Simulation summary

Cu5Pd6W [Cmmm] was studied in r2SCAN, where its interband ε2 at 0.5 eV equals 47, its interband ε2 at 0.75 eV equals 41, its interband ε2 at 1 eV equals 47, its interband ε2 at 1.25 eV equals 56, its interband ε2 at 1.5 eV equals 46 and its interband ε2 at 2 eV equals 37.

Within r2SCAN, AgGe13Si17P [Pm] is found to have a V/N of 21.2 Å³/atom.

Y2CH2 [P-3m1] was studied in r2SCAN, where its average QTAIM charge of Y equals 1.87 e, its average QTAIM charge of C equals -2.25 e and its average QTAIM charge of H equals -0.74 e.

In3Zr12Sb [Pmmm] was studied in r2SCAN, where its average Bader volume of Zr equals 20.0 Å3, its average Bader volume of In equals 29.1 Å3 and its average Bader volume of Sb equals 31.1 Å3.

Within r2SCAN, Al7Ag2Ca3 [R-3m] is found to have an interband ε2 at 0.5 eV of 80, an interband ε2 at 0.75 eV of 44, an interband ε2 at 1 eV of 32, an interband ε2 at 1.25 eV of 24, an interband ε2 at 1.5 eV of 22 and an interband ε2 at 2 eV of 21.

Within HSE06, Ga2CuSe3I [Cm] is found to have a calculated VBM–CBM gap of 1.62 eV.

Within r2SCAN, FeSrOS [P2_1/m] is found to have a Pugh's ratio B/G of 2.37, a P-wave velocity VP of 5.13 km s⁻¹, a speed of sound (transverse waves) of 2.67 km s⁻¹, a Debye-averaged speed of sound of 2.98 km s⁻¹, a Debye temperature θD of 340 K and a glass limit of κ_lat of 0.85 W/mK.

Mn2RaSb2 [I4/mmm] was studied in r2SCAN+rVV10 shifted to the HSE06 gap, where its long-wavelength index of refraction equals 3.41, its optical permittivity ε_opt equals 11.7, its refractive index at 589 nm equals 4.05, its long-wavelength refractive-index anisotropy equals 0.075, its birefringence at a wavelength of 589 nm equals 0.735 and its E_onset (direct absorption, α = 1/μm) equals 1.25 eV.

Cu2RhSr [R3m] was studied in r2SCAN, where its reflectance dip wavelength equals 670 nm and its reflectance at the dip equals 47 %.

Within r2SCAN+rVV10, BiLa6As3P2 [C2/m] is found to have a L* of 63, an a* (CIELAB colour) of 2, a CIELAB b* (+ yellow, − blue) of -2 and a CIELAB chroma C* of 3.

Within r2SCAN, Ru5Zn2B4 [Pbam] is found to have an absorptive part ε2 of the interband dielectric function averaged from 800 to 2500 nm of 21.

Within r2SCAN, GaCoMg2Sr [P4/mmm] is found to have a main component Vzz of the EFG tensor at Ga of -15.3 ×10²¹ V/m², an EFG asymmetry parameter η at the Ga site of 0.00, an unsigned quadrupole coupling constant (QCC) of Ga of 63.2 MHz and a highest pure quadrupole resonance frequency of gallium of 31.6 MHz.